First-principles data

Nb2RhS6, sheet by rev-vdW-DF2 → N(E) within ~0.4 eV of E_F 0.393 states/eV per atom
Pt3Y8PSe4 (R-3m), lead substitutional on platinum, substituted fraction x = 1/6 by r²SCAN+SOC → N(E) within ~0.4 eV of E_F 0.534 states/eV per atom
Ga3ZnZr2 (R-3m), hafnium substitutional on zirconium, substituted fraction x = 1/8 by MGGAC → N(E) within ~0.4 eV of E_F 0.428 states/eV per atom
TaHf2Se6, two-dimensional crystal by HSE06 → N(E) within ~0.4 eV of E_F 0.303 states/eV per atom